Simulation summary

When the (11-20) facet of Al3 As2 In1 P2 [#160] (6.0 Å film) is calculated with DFT (PBEsol), the electron affinity χ is 5.03 eV.
When the (101) facet of Cu1 O1 S1 Sc1 [#129] (6.6 Å film) is calculated with HSE06 hybrid DFT, the electron affinity χ is 2.77 eV.